Within r²SCAN+rVV10, BaSn3Sb4 [Pnma] is found to have a mean Bader basin volume (Ba) of 27.7 Å³, a mean Bader basin volume (Sn) of 30.7 Å³ and a mean Bader basin volume (Sb) of 37.5 Å³.
Pd6Cu2Zn [C2/m] was studied in DFT-r2SCAN, where its mean Bader basin volume (Pd) equals 15.4 Å³, its mean Bader basin volume (Cu) equals 11.3 Å³ and its mean Bader basin volume (Zn) equals 11.0 Å³.